Calculations on Cr2Co5Ni (I4/mmm) with r2SCAN meta-GGA yield a mean atomic volume of 11.4 Å^3/atom.